Simulation summary

Co6Pd (C2/m) (+2.4% biaxial strain in the (001) plane) was studied in DFT (PBEsol), where its a-axis lattice constant equals 8.101 angstrom, its unit-cell parameter b equals 3.618 angstrom, its unit-cell edge length c equals 5.439 angstrom, its density ρ equals 9.654 g cm⁻³, its avg. NN distance rNN equals 2.408 angstrom and its minimum first-shell distance around Pd equals 2.529 angstrom.
ordered Sn0.25Ge0.25Si0.5O2 (Pmmm) (+1% uniaxial strain along [010]) was studied in DFT (PBEsol), where its a-axis lattice constant equals 2.862 angstrom, its unit-cell parameter b equals 6.261 angstrom, its unit-cell edge length c equals 6.305 angstrom, its density ρ equals 5.519 g cm⁻³, its avg. NN distance rNN equals 1.837 angstrom and its minimum first-shell distance around Ge equals 1.908 angstrom.